We ran r2SCAN+rVV10 shifted to the HSE06 gap on Ba4Sb4Se11 [#58] and found that its calculated onset above band gap is 0.03 eV, its onset of direct absorption at 10 per μm is 1.85 eV, its direct absorption at 589 nm is 17 per μm and its efficiency of an ideal solar cell 0.5 μm thick by direct absorption is 28.1 %.